{"compound": "monoclinic AlBeH₅", "space_group": "P2₁", "method": "hybrid DFT (HSE06)", "computed band gap [eV]": 4.78}